Computed values

SrMg2Bi2 (space group P-3m1)
functional: PBEsol
volume per atom: 31.3 A^3/atom

beryllium lithium vanadium oxide BeLiVO₄ (space group No. 82)
functional: LDA
volume per atom: 10.5 A^3/atom